Calculations on rhombohedral SrFe2HfO6 in R32 with GGA-PBE (remark: doubtful: it includes the strain energy of another functional's geometry) yield a ΔEf of -2.10 eV per atom.
With SevenNet-0 (machine-learned potential), we obtain for trigonal InGaAl2N4 in P3m1 ((11-20) biaxial strain, ε = -1%) an E_strained − E_unstrained of 2.510 meV/atom and an average in-plane stress (tensile positive) of -3.288 GPa.
With MACE-MPA-0 (machine-learned potential), we obtain for monoclinic Mg2ZnO3 in C2/m (C2/m atomic arrangement with 44% mixed pairs) a mean atomic volume of 9.8 Å3/atom.
With r2SCAN+D3(BJ), we obtain for trigonal Hf2SSe2Te in P3m1 (+2.25% shear deformation between [11-20] and [0001]) (remark: doubtful) a N(E) within ~0.2 eV of EF of 0.118 states/eV per atom.